Calculations on an O atom (bonded to 3 Hf at 2.02 to 2.26 Å; 2.4 Å from the defect's centre; 4.5 Å into the monoclinic HfO2(010) from the electrode's outer plane) at an O vacancy (4.4 Å into the monoclinic HfO2(010) from the electrode's outer plane) in a stack of monoclinic HfO2(010) between TiN(001) electrodes with LAK ΔSCF on r²SCAN geometries (remark: atoms' shifts narrowly missed their lab check; one small model of the interface; the stack has a lower, rebuilt form; the oxide's binding energies are probably too high) yield an O 1s BE (vs. EF, calibrated to one measured line) of 531.11 eV. With PBEsol ΔSCF on r²SCAN+rVV10 geometries, we obtain for an O atom (in C6H13O3V; bonded to C and V) of the adsorbed product of the step O-VO(OiPr)2* + H → O-VO(OiPr)(OCMe2)* + H2 (earlier: VO(OiPr)3 binds at O-H and loses OiPr as iPrOH) on (101) surface of α-cristobalite SiO2 with a single-silanol density of 4.9 nm⁻² (coverage 0.61 per nm²) (remark: its lab check passed, but had no case like this; the product may have lower forms; less sure, as electrons probably drifted into a level that the hole pulls down) an O 1s BE (vs. E_vac of the adsorbate-free surface, one-point calibration to experiment) of 538.05 eV and an O 1s relative binding energy (substrate line set to zero) of 0.11 eV. Calculations on a surface O atom (bonded to 2 Ti, and to Ti of the adsorbate; 1.0 Å below the adsorbate-free surface's top heavy atom) beside the adsorbed product of the step O-H* + TiCl4 → O-TiCl3* + HCl on OH-terminated anatase TiO2(001) (4.7 terminal OH nm⁻²) (coverage 0.78 per nm²) with r²SCAN ΔSCF on r²SCAN+rVV10 geometries (remark: its lab check passed, but had no case like this; the real surface's full reconstruction is left out; the product may have lower forms) yield an O 1s BE (vs. E_vac of the adsorbate-free surface, one-point calibration to experiment) of 535.93 eV, an O 1s relative binding energy (substrate line set to zero) of 0.27 eV, an initial-state component of the O 1s binding energy shift with respect to the substrate line of 0.13 eV and an O 1s core-level shift from the substrate line (final-state part only) of 0.14 eV. With r²SCAN ΔSCF on r²SCAN+rVV10 geometries, we obtain for an O atom (bonded to C, and to Hf of the surface) of intact adsorbed acetic acid on hydroxyl-terminated monoclinic HfO2 (-111) (terminal OH: 2.3 nm⁻², bridging OH: 2.3 nm⁻², H2O: 2.3 nm⁻²) (coverage 0.76 per nm²) (remark: its lab check passed, but had no case like this; at best metastable, as a reacted form is lower) an O 1s BE (vs. E_vac of the adsorbate-free surface, one-point calibration to experiment) of 537.45 eV, an O 1s relative binding energy (substrate line set to zero) of 2.71 eV, an initial-state component of the O 1s binding energy shift with respect to the substrate line of 1.50 eV and an O 1s core-level shift from the substrate line (final-state part only) of 1.21 eV.